Calculated properties

We ran DFT (PBEsol) on an isolated Co adatom on Mo(110) with 25% Ni in the top layer (remark: not checked against measurements; the added element's arrangement is assumed) and found that its lowest hopping diffusion barrier is 0.667 eV and its adatom–substrate atom exchange barrier is 0.708 eV. When a neutral He atom interacting with a neutral Pd atom in vacuum (lowest-energy electronic solution found, vs. two non-interacting atoms) is calculated with scalar-relativistic PBE0 (remark: not checked against measurements), the interaction energy at a separation of 0.07 Å is 10769.1 eV, the interaction energy at a separation of 0.1 Å is 6255.7 eV, the interaction energy at a separation of 0.125 Å is 4313.9 eV, the interaction energy at a separation of 0.15 Å is 3125.8 eV, the interaction energy at a separation of 0.2 Å is 1836.8 eV and the interaction energy at a separation of 0.25 Å is 1193.1 eV. We ran hybrid DFT (HSE06) on Ga on Zn's site next to a vacancy of In in InGaZnO4 (P2/m) (Ga and Zn ordered in rows, charge -1, spin 1/2, on the In site with 6 O at a mean 2.19 Å, about Cs symmetry, nucleus: O with 1 Zn at 2.02 Å and 2 In at 2.22 to 2.23 Å, with the most spin) and found that its p-projected spin magnetization within the atom's PAW sphere is 0.725 electrons. We ran RPBE//r2SCAN+rVV10 on the removal of one surface atom as Ru(g) on initially bare Ru(0001), after adsorbing 7.9 N per nm² (0.76 nm² cell) (remark: not checked against measurements; an upper bound) and found that its lowest removal energy found among the sites, with any ligands supplied by the surface is 7.59 eV. When isolated Rh atom on substrate-free 1T-HfSe2 single layer with a cross-layer Se vacancy pair on nearest-neighbour top and bottom sites (at the top of the penetration barrier) is calculated with r2SCAN+rVV10 (remark: the spin state depends on the k-mesh), the Hirshfeld spin moment of Rh is 0.50 Bohr magnetons and the net spin magnetization is 3 Bohr magnetons. When the Ba_Si defect in diamond cubic silicon is calculated with DD-RSH-CAM, the q_max (stable charge states) is 1 e. When one H2 molecule in amorphous SiBCN (hydrogen content 8 at.%, cell composition Si28B24N54C8H10) is calculated with r2SCAN+rVV10 (remark: not checked against measurements; the glass is a bond-switching model; for the intact gas, which may also react with the glass), the median permeation activation energy E_P (5 cells, maximum along the most favorable pathway through the glass, measured from the free gas) is 0.36 eV, the E_perm incl. ZPE (top of easiest path through the glass vs. free gas, median of 5 cells) is 0.48 eV, the median of E_TS − E_min for diffusion over 5 cells (TS: highest point of the easiest path through the glass, min: lowest-energy site) is 0.52 eV and the activation energy for diffusion with ZPE correction (peak of the most favourable route through the glass, measured from the lowest-energy site, median across 5 cells) is 0.57 eV. We ran r2SCAN with semicore states on an O atom (bonded to 2 Ga and 1 Zn at 1.82 to 2.06 Å) in amorphous oxide of Ga and Zn in the atomic ratio 2:1 (pristine, quenched model 2) (remark: such values missed their lab check; a learned potential made the glass) and found that its oxygen-17 quadrupolar coupling C_Q is 5.39 MHz.